1. RbCaH3 (Pm-3m), biaxially strained by +0.8% in the (001) plane: GGA-PBEsol (remark: doubtful) mean electron mass 0.48 m_e
2. AgTaO3 (Pm-3m): mBJ+SOC (remark: doubtful) mean electron mass 0.59 m_e
3. WMoO6 (R3m), biaxially strained by -1.5% in the (0001) plane: mTASK mean electron mass 0.79 m_e
4. Si2HCl5 (P21/c), at 0.5 GPa: HSE06+D3(BJ) mean electron mass 1.96 m_e
5. InGaB2N4 (P3m1): vdW-DF mean electron mass 0.27 m_e
6. Y2CuAgO4 (P-6m2): EV93 mean electron mass 0.86 m_e
7. Na2PuCl6 (C2/m): PBEsol+U+D4 (remark: doubtful) mean electron mass 9.24 m_e
8. Ca6As3P (Cm), cell parameters taken from Sr6As3P: r²SCAN mean electron mass 0.21 m_e
9. C6H8Cl2N2Pd (P2/c), (010) in-plane biaxial strain of +2%, no out-of-plane cell relaxation: BEEF-vdW mean electron mass 1.83 m_e
10. MgCd5Te6 (C222): GGA-PBEsol mean electron mass 0.08 m_e
11. PbMg2O3 (Immm): TM mean electron mass 0.30 m_e
12. Ca2LaNbO6 (P21/c): TASK mean electron mass 1.27 m_e
13. C4H6O2 (P21/c), at 1.5 GPa: r2SCAN+D3(BJ) (remark: doubtful: the cell isn't fully relaxed) mean electron mass 8.12 m_e
14. BeO (P42/mnm), biaxially strained by +3% in the (100) plane: HSE06 mean electron mass 0.55 m_e
15. C7H7ClO4 (P-1), +4.5% biaxial strain in the (010) plane: r2SCAN+D3(BJ) (remark: doubtful) mean electron mass 7.21 m_e
16. C18H10Cl2O2Se2 (P-1): rVV10 (remark: doubtful) mean electron mass 5.25 m_e
17. Cu4I3Cl (P-43m), biaxially strained by -1% in the (001) plane: GLLB-SC mean electron mass 0.21 m_e
18. CdHgZn3Se5 (Imm2), +2% biaxial strain in the (001) plane: r²SCAN mean electron mass 0.09 m_e
19. AgZn2ScSe4 (Pm): GGA-PBEsol mean electron mass 0.27 m_e
20. In2O3 (Cmc21), +1.5% biaxial strain in the (001) plane: HSE06 mean electron mass 0.30 m_e; vs measured: unstrained In2O3 (Ia-3): electron mass 0.3 m_e (crystalline)
21. ZrCr2MnO8 (Cm): HSE06 (remark: doubtful) mean electron mass 2.19 m_e
22. Mo2VReS8 (Imm2), biaxially strained by -2.4% in the (010) plane: rev-vdW-DF2 mean electron mass 0.63 m_e
23. AgZnNbO4 (I-4): r²SCAN mean electron mass 0.61 m_e
24. C6HF2N3O6 (C2), at 1.5 GPa: r2SCAN+D3(BJ) mean electron mass 4.16 m_e
25. rutile SnO2, biaxially strained by +3% in the (100) plane: GGA-PBEsol mean electron mass 0.16 m_e; vs measured: unstrained SnO2 (P42/mnm): electron mass 0.3 m_e (density-of-states)
26. AlO (Imm2): LAK mean electron mass 0.73 m_e
27. PbZnSSe (R3m), on the lattice of HgZnSSe: r²SCAN mean electron mass 0.70 m_e
28. Br (Cmce): r2SCAN+D3(BJ) (remark: doubtful) mean electron mass 1.41 m_e
29. InAl2As3 (Cm), Cm order: r²SCAN mean electron mass 0.10 m_e
30. ScSeF (C2/m): HSE06+D3(BJ) mean electron mass 0.82 m_e
31. Ag2Al2S3Te (C2), -0.8% axial strain in the [001] direction: MS-PBEl mean electron mass 0.22 m_e
32. RbMg4Sb3 (P4/mmm), +1% axial strain in the [001] direction: mTASK mean electron mass 0.41 m_e